First-principles data

compound & system & method & remark & result \\
\hline
solid Al(C9H16NO2)3 (C9H16NO2 has SMILES CCOCCN=C(C)C=C(C)[O-]) & molecular solid in P21/c, primitive cell of 4 formula units, assumed to pack like the corresponding gallium compound & rev-vdW-DF2 & this method missed its lab check on differences between like compounds; this functional's sublimation energies depend on the pseudopotentials & E_sub (no ZPE or thermal corrections) 170.2 kJ/mol; enthalpy of sublimation at 298 K, estimated as the static sublimation energy minus 2RT 165.3 kJ/mol; crystal dissociation energy into unrelaxed monomers 185.9 kJ/mol; negative of the intramolecular strain energy in the crystal -15.7 kJ/mol \\
sublimation 1/2 Li2(C11H25N2Si)2(s) → LiC11H25N2Si(g) (C11H25N2Si has SMILES CC(C)[N-][Si](C)(C)CN1CCCCC1) & crystal of discrete molecules packed in C2/c, 2 f.u. in the primitive cell & r2SCAN+rVV10//rev-vdW-DF2 & the same calculation in rev-vdW-DF2 missed its lab check on differences between like compounds & E_sub (no ZPE or thermal corrections) 179.1 kJ/mol; enthalpy of sublimation at 298 K, estimated as the static sublimation energy minus 2RT 174.2 kJ/mol \\